Calculated properties

Crystal & Symmetry & System & Theory & Remark & Result \\
\hline
AlCu & Pnma & on the lattice of AuAl & HSE06 & - & D(E) averaged from about 0.2 eV below to about 0.2 eV above EF 0.288 states/eV per atom \\
Mg5SSe4 & Immm & - & PET-OMat-S (machine-learned potential) & - & Voigt–Reuss–Hill shear modulus 42.15 GPa; Hill Young's modulus EH 103.5 GPa; isotropic Poisson ratio (VRH) 0.228; polycrystalline longitudinal sound velocity 5.575 km/s; vt (polycrystal) 3.311 km/s; Debye temperature (elastic) 400.3 K \\
TiRuFeGe & F-43m & - & HSE06 & - & average volume per atom 13 Å^3/atom \\
GeTiV & P4/nmm & +2.4% shear strain between [001] and [110] & LDA & - & D(E) averaged from about 0.2 eV below to about 0.2 eV above EF 0.567 states/eV per atom \\
Co4Ga3Mn & R-3m & - & HSE03 & doubtful & average volume per atom 13 Å^3/atom \\
FeNi2Te4 & C2/m & +3% biaxial strain in the (001) plane & PBEsol & - & D(E) averaged from about 0.2 eV below to about 0.2 eV above EF 0.869 states/eV per atom; strain energy 18.22 meV atom⁻¹; average in-plane stress (σxx + σyy)/2 (tensile > 0) 4.804 GPa \\
Ru3InSi2 & P4/mmm & - & r2SCAN-L & - & calculated band gap 0.0 eV \\
Hf3TiCN3 & Pm-3m & - & r2SCAN & - & average volume per atom 11 Å^3/atom \\
α′-Ag3In & Pm-3m & +1.12% shear strain between [001] and [110] & r2SCAN & - & D(E) averaged from about 0.2 eV below to about 0.2 eV above EF 0.290 states/eV per atom; ⟨vF⟩ 12.68 10⁵ m/s; strain energy -0.034 meV atom⁻¹; shear stress σs 0.111 GPa \\
Sr3Al2Se6 & I4/mmm & - & WC & - & D(E) averaged from about 0.4 eV below to about 0.4 eV above EF 0.124 states/eV per atom \\
ClIRb & P-1 & - & r2SCAN & - & heat of formation -1.6 eV atom⁻¹ \\
GeTe2 & P42/mnm & - & PET-OMAD-S (machine-learned potential) & - & average volume per atom 30 Å^3/atom \\
AsIn3P2 & P63mc & - & PET-MAD-S 1.6+D3(BJ) (machine-learned potential) & - & Voigt–Reuss–Hill shear modulus 28.12 GPa; Hill Young's modulus EH 73.61 GPa; elastic stiffness c11 104.1 GPa; elastic stiffness c12 49.72 GPa; elastic stiffness c13 36.03 GPa; elastic stiffness c33 126.2 GPa \\
KLiRbTe4V & I-4 & - & LDA & - & me* 1.01 mₑ \\
ZrAl2Si & I4/mmm & - & SevenNet-l3i5 (machine-learned potential) & - & average volume per atom 17 Å^3/atom \\
CdSe4TeZn4 & R3m & +1.6% biaxial strain in the (11-20) plane & r2SCAN+SOC & - & average volume per atom 25 Å^3/atom \\
Rh3Ru & Pmmm & - & vdW-DF2 & doubtful & ⟨vF⟩ 3.781 10⁵ m/s \\
Mg2AgGaTe4 & I-42m & - & HISS & without LO-TO splitting & highest Γ-point phonon frequency 263 cm^-1 \\
Pt3V2Zn & P4/mmm & +1.5% uniaxial strain along [001] & HSE06 & without LO-TO splitting & highest Γ-point phonon frequency 309 cm^-1 \\
Li3PSSe3 & Cm & - & rev-vdW-DF2 & without LO-TO splitting & highest Γ-point phonon frequency 483 cm^-1 \\
AlInNSb & P2221 & - & r2SCAN & doubtful: it relaxed to a cell whose proportions differ from the given one's by over 8% & D(E) averaged from about 0.2 eV below to about 0.2 eV above EF 0.423 states/eV per atom \\
AsTa & I41md & +1.5% shear strain between [001] and [110] & r2SCAN & - & nearest-neighbor distance averaged over all atoms 2.604 angstrom; d_min(Ta–first shell) 2.604 angstrom; d_max from Ta to its first coordination shell 2.622 angstrom \\
Hf2PtSe6 & R-3 & - & rVV10 & - & average volume per atom 25 Å^3/atom \\
SnPtS2TeSe & C2/m & -2.4% uniaxial strain along [010] & rVV10 & without LO-TO splitting & highest Γ-point phonon frequency 282 cm^-1 \\
PbSn3S4 & Cmmm & - & vdW-DF3-opt2 & - & average volume per atom 25 Å^3/atom \\
Th3P4-type N4Zr3 & - & -2% biaxial strain in the (001) plane & PET-OMat-S (machine-learned potential) & - & min. optical phonon freq. at Γ (imag. as negative) 125.4 cm^-1 \\
Hg3SeTe2 & P3m1 & on the lattice of Cd3SeTe2 & PBEsol & - & calculated band gap 0.0 eV \\
Cd2S4Si & I-42m & - & PBEsol & - & average volume per atom 24 Å^3/atom \\
AlCu2GaSe4 & I-4 & - & PBEsol & without LO-TO splitting & highest Γ-point phonon frequency 342 cm^-1 \\
YAlF6 & Fm-3m & +1.5% biaxial strain in the (001) plane & LDA & - & calculated band gap 7.1 eV \\
Al2As2N3P & Pmm2 & - & PBEsol & without LO-TO splitting & highest Γ-point phonon frequency 672 cm^-1 \\
NTaZr & P4/nmm & - & PBEsol & - & D(E) averaged from about 0.4 eV below to about 0.4 eV above EF 0.440 states/eV per atom \\